{"compound": "MgMn19O20", "space_group": "Pm", "method": "r2SCAN+U", "average volume per atom [Å³ per atom]": 13}